hexagonal N$_{2}$VW in P$\bar{6}$2m by revTPSS (remark: doubtful: it includes the strain energy of another functional's geometry) -> formation energy -0.78 eV per atom
orthorhombic SrO$_{2}$ (strontium dioxide) in Pna2$_{1}$ by CAM-B3LYP -> highest zone-centre vibration of the computed cell 945.1 cm⁻¹
TiAl3 in Pm-3m, at 12 GPa by EAM (force field) -> volume 15.2 Å³ per atom
Mg2GeO4 in Imma, at 12 GPa by DFT (r2SCAN) -> lattice constant a 5.704 Å, lattice constant b 11.54 Å, lattice constant c 8.167 Å, density 4.578 g/cm³, mean distance to the nearest neighbour 1.833 Å, shortest distance from O to its first shell of neighbours 1.734 Å [expt.: Mg2GeO4 (orthorhombic, Pnma) at ambient pressure: density 4.02 g/cm³]